Calculated properties

At the r2SCAN meta-GGA level, the (1 0 0) Au₃InSb₂ surface [I4/mmm] (thickness t = 7.9 Å) (remark: doubtful) shows an electronic DOS in a window of about ±0.2 eV centered on the Fermi energy of 0.563 states/eV per atom. According to MVS, the (100) surface of YTi2Ir2 [I4/mmm] (8.4 Å film) has an electronic DOS in a window of about ±0.2 eV centered on the Fermi energy of 1.106 states/eV per atom. At the r2SCAN meta-GGA level, the (0 0 1) TaRh₂ surface [Cmcm] (thickness t = 9.7 Å) shows an electronic DOS in a window of about ±0.2 eV centered on the Fermi energy of 0.648 states/eV per atom. According to HSE06 hybrid DFT, the (101) surface of Zr4CuGa [P4/mcc] (4.1 Å film) has an electronic DOS in a window of about ±0.2 eV centered on the Fermi energy of 0.807 states/eV per atom. According to AM05, a (100) film of ScAgGa (about 9 Å thick ({11-20} on the underlying hexagonal axes), with Au for the outermost Ag) has an electronic DOS in a window of about ±0.2 eV centered on the Fermi energy of 0.741 states/eV per atom. According to mBEEF, the (10-10) surface of Ru2RhAl3 [P-3m1] (18.2 Å film) has an electronic DOS in a window of about ±0.2 eV centered on the Fermi energy of 0.474 states/eV per atom. At the r2SCAN meta-GGA level, the (1 1 0) Hf₂NbAg surface [P4/mmm] (thickness t = 4.8 Å) shows an electronic DOS in a window of about ±0.2 eV centered on the Fermi energy of 1.343 states/eV per atom. According to mBEEF, the (1 0 0) PdNiP surface [P4/nmm] (thickness t = 14.3 Å) has an electronic DOS in a window of about ±0.2 eV centered on the Fermi energy of 0.453 states/eV per atom. At the DFT-LDA level, a nanosheet of Hf₂VS₄Te₂ [C2/m] (layer number N = 1) (remark: doubtful) shows an electronic DOS in a window of about ±0.2 eV centered on the Fermi energy of 0.550 states/eV per atom. According to r2SCAN meta-GGA, Ti₂Ni₂Al [P4/mbm] has an electronic DOS in a window of about ±0.2 eV centered on the Fermi energy of 0.563 states/eV per atom. At the DFT (PBEsol) level, the (0001) Pd₆Ga₈Al surface [R3̄] (thickness t = 10.3 Å) (remark: doubtful) shows an electronic DOS in a window of about ±0.2 eV centered on the Fermi energy of 0.429 states/eV per atom. According to r2SCAN+SOC, Zr3SiN [Cmcm] has an electronic DOS in a window of about ±0.2 eV centered on the Fermi energy of 0.432 states/eV per atom. At the DFT (PBEsol) level, the (110) surface of Ir8In [I4/mmm] (11.6 Å film) shows an electronic DOS in a window of about ±0.2 eV centered on the Fermi energy of 1.222 states/eV per atom. According to r2SCAN-L, CsCl-type CaPd [Pm-3m] has an electronic DOS in a window of about ±0.2 eV centered on the Fermi energy of 0.376 states/eV per atom. According to r2SCAN meta-GGA, the (0 1 0) FeNiB₂ surface [P2₁/m] (thickness t = 9.0 Å) has an electronic DOS in a window of about ±0.2 eV centered on the Fermi energy of 0.473 states/eV per atom, a spin polarisation near the Fermi level of -8.69 % and a max. atomic spin moment ms of 2.168 μ_B. According to HSE06 hybrid DFT, the (1 0 0) Ag₈In surface [I4/mmm] (thickness t = 13.0 Å) has an electronic DOS in a window of about ±0.2 eV centered on the Fermi energy of 0.255 states/eV per atom. At the r2SCAN meta-GGA level, a slab model of the (110) surface of Ba₂ZnIn (about 14 Å thick, with yttrium in place of the outermost barium) (remark: doubtful) shows an electronic DOS in a window of about ±0.2 eV centered on the Fermi energy of 0.580 states/eV per atom. According to r2SCAN meta-GGA, a slab model of the (311) surface of IrSn₂ (about 8 Å thick, with germanium in place of the outermost tin) has an electronic DOS in a window of about ±0.2 eV centered on the Fermi energy of 0.584 states/eV per atom. At the DFT-LDA level, the (112̄0) Ag₆Al surface [R3̄] (thickness t = 11.3 Å) shows an electronic DOS in a window of about ±0.2 eV centered on the Fermi energy of 0.318 states/eV per atom. At the DFT (PBEsol) level, a slab model of the (100) surface of La₃Ir (about 11 Å thick, with yttrium in place of the outermost lanthanum) shows an electronic DOS in a window of about ±0.2 eV centered on the Fermi energy of 1.282 states/eV per atom. At the HSE06 hybrid DFT level, ZrNb₂C₂ [Immm] shows an electronic DOS in a window of about ±0.2 eV centered on the Fermi energy of 0.249 states/eV per atom. According to HSE06 hybrid DFT, the (1 0 0) Sc₃As₂Se surface [Immm] (thickness t = 7.6 Å) has an electronic DOS in a window of about ±0.2 eV centered on the Fermi energy of 0.378 states/eV per atom. At the DFT-LDA level, the (1 1 0) full-Heusler MnCo₂Al surface (thickness t = 9.9 Å) shows an electronic DOS in a window of about ±0.2 eV centered on the Fermi energy of 1.030 states/eV per atom, a spin polarisation near the Fermi level of 35.55 % and a max. atomic spin moment ms of 2.820 μ_B. According to DFT (PBEsol), the (0001) ScAl₂Si₂ surface [P3̄m1] (thickness t = 12.3 Å) (remark: doubtful) has an electronic DOS in a window of about ±0.2 eV centered on the Fermi energy of 0.452 states/eV per atom. According to HISS, the (1 0 1) Sc₄NbCo₅ surface [P4/mmm] (thickness t = 12.1 Å) has an electronic DOS in a window of about ±0.2 eV centered on the Fermi energy of 0.285 states/eV per atom, a spin polarisation near the Fermi level of 57.63 % and a max. atomic spin moment ms of 2.076 μ_B. At the mBEEF level, Mg₃TiRh₄ [R3̄m] shows an electronic DOS in a window of about ±0.2 eV centered on the Fermi energy of 0.395 states/eV per atom. At the DFT (PBEsol) level, the (1 0 0) Hf₂B₃ surface [Cmcm] (thickness t = 6.9 Å) shows an electronic DOS in a window of about ±0.2 eV centered on the Fermi energy of 0.525 states/eV per atom. According to DFT-LDA, the (1 0 0) Mn₂Ga₅ surface [P4/mbm] (thickness t = 8.7 Å) has an electronic DOS in a window of about ±0.2 eV centered on the Fermi energy of 0.501 states/eV per atom, a spin polarisation near the Fermi level of -29.50 % and a max. atomic spin moment ms of 2.745 μ_B. According to DFT (PBEsol), ZrNi₂Sn [P6₃/mmc] has an electronic DOS in a window of about ±0.2 eV centered on the Fermi energy of 0.680 states/eV per atom, a Voigt–Reuss–Hill shear modulus of 71.50 GPa, a Hill-averaged Young's modulus of 187.0 GPa, an elastic tensor component C11 of 268.7 GPa, an elastic tensor component C12 of 134.4 GPa and an elastic tensor component C13 of 103.4 GPa. According to vdW-DF3-opt1, a (11-20) film of Sc4PdZnGa2 (about 9 Å thick ({110} on the underlying cubic axes), with Sn for the outermost Ga) has an electronic DOS in a window of about ±0.2 eV centered on the Fermi energy of 0.770 states/eV per atom. At the DFT-LDA level, the (112̄0) Ti₄ZnGeC₂ surface [P6̄m2] (thickness t = 6.1 Å) shows an electronic DOS in a window of about ±0.2 eV centered on the Fermi energy of 0.750 states/eV per atom. According to HSE12, a nanosheet of TaSn₂SSe₅ [Cm] (layer number N = 1) has an electronic DOS in a window of about ±0.2 eV centered on the Fermi energy of 0.137 states/eV per atom.